At the SevenNet-0+D3(BJ) (machine-learned potential) level, CaO6Y2Zr in R3 shows a formation energy of -3.5 eV per atom.
According to evGW0@r2SCAN, Zr3Si2GeN8 in Cm (at 10 GPa) has a calculated band gap of 1.3 eV.
According to DFT-r2SCAN, NaLiWO4 in I-4 (remark: doubtful) has a mean electron effective mass of 2.21 electron masses.
At the DFT (LDA) level, PdSi2Zr2 in Immm (under uniaxial strain of +3% in the [010] direction) shows a density of states within about 0.2 eV of the Fermi level of 0.637 states/eV per atom.
At the rVV10 level, Cl4H2Pb2 in P21/c shows a hole mass (harmonic mean over directions) of 1.160 m_e, a shear modulus (Hill average) of 5.28 GPa, a Young's modulus (Hill average) of 14.13 GPa and a Poisson's ratio (Hill average) of 0.338.
At the TASK level, C8H10N2 in P21/c (at p = 4 GPa) shows a hole mass (harmonic mean over directions) of 1.339 m_e.
According to DFT-r2SCAN, Au2LaLi2 in I4/mmm has an elastic constant C33 of 71.50 GPa, an elastic constant C44 of 20.25 GPa, a Poisson's ratio (Hill average) of 0.333, a longitudinal speed of sound in a polycrystal of 3.019 km/s, a transverse speed of sound in a polycrystal of 1.511 km/s and an elastic Debye temperature of 182.4 K.
At the SevenNet-0 (machine-learned potential) level, BaBi2O6 in C2/c shows a lowest optical phonon at the zone centre (negative if imaginary) of 41.79 cm⁻¹.
At the SevenNet-l3i5 (machine-learned potential) level, RbYIn2I6 in R3 (remark: doubtful: it relaxed to a cell whose proportions differ from the given one's by over 8%) shows a bulk modulus of 5 GPa.
According to DFT-PBEsol, EuPt in P63/mmc has a volume of 25 Å³ per atom.
According to DFT-HSE06, MgN2V in R-3m (magnetic moments reversed on every other (11-20) plane) (remark: doubtful: the cells may be in different spin or electronic states, so their differences needn't come from the stated change) has a largest spin moment on one atom of 0.808 μB.
According to r2SCAN+rVV10, AlH12NSi3 in R3m has a density of 1.169 g/cm³, a mean distance to the nearest neighbour of 1.528 Å, a lattice constant a of 10.03 Å, a lattice constant c of 6.713 Å and a mean distance from the Si site to its 3 nearest neighbours of 1.478 Å.
At the r2SCAN+rVV10 level, B3Ga5N7P in P3m1 shows a density of 5.091 g/cm³, a mean distance to the nearest neighbour of 1.751 Å, a lattice constant a of 2.901 Å and a mean distance from the P site to its first shell of neighbours of 2.348 Å.
At the WC level, AgCu2PS4 in I-42m shows a volume of 18 Å³ per atom.
According to DFT (LDA), Ir3Nb in P63/mmc has a density of states within about 0.2 eV of the Fermi level of 0.372 states/eV per atom.
At the DFT-PBEsol level, CdCsPrSe3 in Cmcm shows a formation energy of -1.3 eV per atom.